First-principles data

crystal & space group & method & computed smallest direct gap [eV] \\
\hline
monoclinic InSc3Sr2O8 & Cm & HSE & 4.808 \\
trigonal Zn3Mg3S5Se & P3m1 & HSE & 3.041 \\
trigonal Ta2BaSe6 & P-31m & r²SCAN & 1.334 \\
rhombohedral Sb2Te3 & R-3m & r2SCAN+rVV10 & 0.277 \\